Computed values

formula; symmetry; system; method; remark; maximum zone-center phonon frequency (no LO-TO splitting) [1/cm]; expt.
Hg2S3TeZn2; Pmmm; -; SevenNet-l3i5 (machine-learned potential); without LO-TO splitting; 236; -
NaTlMnH6; F-43m; -; WC; "not the ground state; without LO-TO splitting"; 1679; -
Gd3In3Si; Imm2; -; PET-OMat-S (machine-learned potential); without LO-TO splitting; 316; -
Si2W3Zr; Fmm2; -; MACE-MPA-0 (machine-learned potential); without LO-TO splitting; 291; -
Al2AsBP2; P3m1; -; PET-MAD-S 1.6 (machine-learned potential); without LO-TO splitting; 674; -
AlCaPt2Sn; P4/nmm; -; PET-MAD-S 1.6 (machine-learned potential); without LO-TO splitting; 303; -
LaPt2Sn2; P4/nmm; -; PET-OMAD-S (machine-learned potential); without LO-TO splitting; 204; -
Co3PtNi2; P2/m; -; PET-OMat-S (machine-learned potential); without LO-TO splitting; 270; -
ordered CdS0.8Se0.2; I4/m; -; PET-OMat-S (machine-learned potential); without LO-TO splitting; 241; -
Pd3Ag2Cu2; C2/m; -; DFT (PBEsol); without LO-TO splitting; 216; -
C6H12N2S4; P-1; -; PBEsol+D3(BJ); without LO-TO splitting; 3063; -
rock-salt thallium monochloride; -; ε_biax = +2% in the (110) plane; PET-OMat-S (machine-learned potential); without LO-TO splitting; 61; unstrained TlCl (Pm-3m): zone-centre TO phonon 63.7 cm⁻¹ (table mostly at 300 K)